Simulation summary

When atomic Si on Si-precovered Mo(110) (16.9 Si/nm²) (1.12 nm² cell) is calculated with optB88-vdW//rev-vdW-DF2 (remark: the same calculation in rev-vdW-DF2 missed its lab check on clean surfaces), the formation energy ΔEf with respect to gaseous SiH4 and H2 is 0.21 eV and the change in adsorption energy relative to the clean surface (positive = weaker binding) is 1.27 eV.
When CH3CH(CH3)N on the Ni/Si-terminated (111) surface of NiSi is calculated with rev-vdW-DF2 (remark: this method missed its lab check), the E_form (ref. CH4(g), NH3(g), H2(g)) is 1.06 eV.
We ran r2SCAN+rVV10//rev-vdW-DF2 on H adatom on Rh(111) precovered with 9.9 Si atoms per nm² (1.01 nm² cell) (remark: the same calculation in rev-vdW-DF2 missed its lab check on clean surfaces; the slab's lower magnetic state isn't used) and found that its formation energy referenced to gas-phase H2 is -0.65 eV and its change in adsorption energy relative to the clean surface (positive = weaker binding) is -0.02 eV.
We ran HSE06 hybrid DFT on V_O defect in amorphous InGaZnO4 generated with a cooling rate of 270 K/ps (mean over 3 sites with 2 In + 2 Zn around the O site, Fermi level at the conduction band minimum, against ½O2) (remark: a learned potential made the glass; not checked against measurements) and found that its formation energy in charge state +2 is 3.09 eV.
When a ruthenium adatom on the (10-12) face of hcp ruthenium (ideal cut, lowest-energy termination) is calculated with DFT (PBEsol) (remark: not checked against measurements), the formation energy relative to the bulk is 0.41 eV.
We ran r2SCAN+rVV10//rev-vdW-DF2 on CH2CHCCH2/Ir(211) (remark: the same calculation in rev-vdW-DF2 missed its lab check) and found that its formation energy ΔEf with respect to gaseous CH4 and H2 is 2.57 eV.
When SiH3 adsorbed on Co/Si-terminated CoSi2(110) is calculated with rev-vdW-DF2 (remark: this method missed its lab check), the formation energy ΔEf with respect to gaseous SiH4 and H2 is -1.02 eV.
We ran r2SCAN meta-GGA on interstitial O near the interface of amorphous Al2O3 on amorphous InGaZn4O7 (7.0 Å into the amorphous InGaZn4O7 from interface 2, bonded to 1 In + 3 Zn at charge +2, bonded to 1 Ga + 2 In + 1 Zn at charge -2, Fermi level at the VBM of amorphous InGaZn4O7, against O2 molecules) (remark: one site in one model; the defect moves or rebonds away from this site; not converged with the cell's size; not checked against measurements) and found that its defect formation energy in charge state -2 is 1.64 eV.